| Formula | Case | Functional | Remark | Result |
|---|---|---|---|---|
| amorphous oxide with a metal composition of In:Ga:Zn = 1:3:6 | Zn atom (bonded to 4 O; 3.46 Å from the defect) at an O vacancy holding one H (charge +1; as H on metal; the missing O was bonded to 2 Ga and 2 Zn; nearest metals Zn at 1.8 Å, Ga at 1.9 Å, Ga at 2.4 Å, Zn at 2.4 Å and Ga at 3.5 Å) | HSE06 on r²SCAN geometries | such values missed their lab check; a learned potential made the glass | ⁶⁷Zn quadrupole coupling C_Q (eQV_zz/h) -15.3 MHz |
| amorphous ZrO2 | one triplet O2 molecule, at one cell's lowest site, centred 1.92 Å from the nearest atom of the undisturbed glass, closest contact O to Zr 2.37 Å | r²SCAN on r²SCAN+rVV10 geometries | not checked against measurements; a learned potential made the glass; the search can miss sites where the gas takes an electron or reacts | E_sol (vs. free gas, < 0 if bound) 1.13 eV |